Computed values

O vacancy near the interface of SiO₂ on the polar faces of 4H-SiC, 5.2 Å into the amorphous SiO2 from interface 1, the Si face, (0001), of 4H-SiC against SiO2, total charge +1, reaction: Si-H-Si → Si-Si + H on a nearby anion | r²SCAN + transition-state theory with a kT/h prefactor (remark: one path at one site in one model; not checked against measurements) | order of magnitude, log10(k/s⁻¹), of the forward rate with zero-point vibrational energy correction at 125 °C: -17.7 | order of magnitude, log10(k/s⁻¹), of the forward rate with zero-point vibrational energy correction at 400 °C: -5.0
near-interface Si dangling bond with three O back-bonds at SiO₂/Si-strained Si₀.₅Ge₀.₅(001), 3.6 Å into the amorphous SiO2 from interface 2, total charge 0, reaction: Si-Cl + H2O → Si-OH + HCl | HSE06 + transition-state theory with a kT/h prefactor (remark: one path at one site in one model; the reactants have a lower arrangement; not checked against measurements) | order of magnitude, log10(k/s⁻¹), of the forward rate with zero-point vibrational energy correction at 125 °C: -0.9 | order of magnitude, log10(k/s⁻¹), of the forward rate with zero-point vibrational energy correction at 400 °C: 5.0
dangling bond on a germanium atom with two Ge and one O nearest neighbors, in the vicinity of the GeO₂/Ge(001) interface, 0.9 Å into the Ge from interface 1, total charge 0, reaction: Ge• + NH3 → Ge-NH2 + H | HSE06 + transition-state theory with a kT/h prefactor (remark: one path at one site in one model; the dangling bond's spin starts on another atom; the bonds that change differ from those named; the released atom ends up bonded, not free; not checked against measurements) | order of magnitude, log10(k/s⁻¹), of the forward rate with zero-point vibrational energy correction at 125 °C: -7.2 | order of magnitude, log10(k/s⁻¹), of the forward rate with zero-point vibrational energy correction at 400 °C: 1.2 | base-10 logarithm of the reverse rate constant (s⁻¹) including zero-point energy at 125 °C: 10.6 | base-10 logarithm of the reverse rate constant (s⁻¹) including zero-point energy at 400 °C: 11.8
O vacancy near the interface of HfO₂/SiO₂ on Si(110), 0.4 Å into the amorphous SiO2 from interface 3, the second interface of SiO2 with HfO2, total charge 0, reaction: Si-Si + H2 → Si-H + H-Si | r²SCAN+rVV10 + transition-state theory with a kT/h prefactor (remark: one path at one site in one model; the reactants have a lower arrangement; not checked against measurements) | order of magnitude, log10(k/s⁻¹), of the forward rate with zero-point vibrational energy correction at 125 °C: -14.0 | order of magnitude, log10(k/s⁻¹), of the forward rate with zero-point vibrational energy correction at 400 °C: -2.8
missing O atom near the interface of an Al₂O₃ film on In₀.₅Ga₀.₅As(110), 2.3 Å into the amorphous Al2O3 from interface 1, the upper (110) face of In0.5Ga0.5As against Al2O3, total charge +1, reaction: H in the O vacancy → the vacancy + H on a nearby anion | HSE06 + transition-state theory with a kT/h prefactor (remark: one path at one site in one model; not checked against measurements) | order of magnitude, log10(k/s⁻¹), of the forward rate with zero-point vibrational energy correction at 125 °C: -12.9 | order of magnitude, log10(k/s⁻¹), of the forward rate with zero-point vibrational energy correction at 400 °C: -2.1 | base-10 logarithm of the reverse rate constant (s⁻¹) including zero-point energy at 125 °C: 2.1 | base-10 logarithm of the reverse rate constant (s⁻¹) including zero-point energy at 400 °C: 6.8
an O vacancy near the interface of Si4O5N2 on Si(001), 0.3 Å into the amorphous Si4O5N2 from interface 1, total charge 0, reaction: Si-Si + H2S → Si-SH + H-Si | r²SCAN + transition-state theory with a kT/h prefactor (remark: one path at one site in one model; not checked against measurements) | order of magnitude, log10(k/s⁻¹), of the forward rate with zero-point vibrational energy correction at 125 °C: -13.2 | order of magnitude, log10(k/s⁻¹), of the forward rate with zero-point vibrational energy correction at 400 °C: -2.3 | base-10 logarithm of the reverse rate constant (s⁻¹) including zero-point energy at 125 °C: -14.1 | base-10 logarithm of the reverse rate constant (s⁻¹) including zero-point energy at 400 °C: -2.9
dangling bond on a silicon atom with two Si and one O nearest neighbors, in the vicinity of the HfO₂/Si(001) interface, 0.4 Å into the Si from interface 1, the upper (001) face of Si against HfO2, total charge 0, reaction: Si-H + NH3 → Si-NH2 + H2 | HSE06 + transition-state theory with a kT/h prefactor (remark: one path at one site in one model; not checked against measurements) | order of magnitude, log10(k/s⁻¹), of the forward rate with zero-point vibrational energy correction at 125 °C: -4.4 | order of magnitude, log10(k/s⁻¹), of the forward rate with zero-point vibrational energy correction at 400 °C: 2.9
•Ga≡N3 defect near the interface of SiO₂ on polar-face GaN, 0.7 Å into the GaN from interface 1, the Ga face, (0001), of GaN against SiO2, total charge 0, reaction: Ga• + NH3 → Ga-NH2 + H | HSE06 + transition-state theory with a kT/h prefactor (remark: one path at one site in one model; the dangling bond's spin starts on another atom; the released atom ends up bonded, not free; only one step of a longer route, starting from an intermediate; not checked against measurements) | order of magnitude, log10(k/s⁻¹), of the forward rate with zero-point vibrational energy correction at 125 °C: -4.0 | order of magnitude, log10(k/s⁻¹), of the forward rate with zero-point vibrational energy correction at 400 °C: 3.1 | base-10 logarithm of the reverse rate constant (s⁻¹) including zero-point energy at 125 °C: 10.1 | base-10 logarithm of the reverse rate constant (s⁻¹) including zero-point energy at 400 °C: 11.5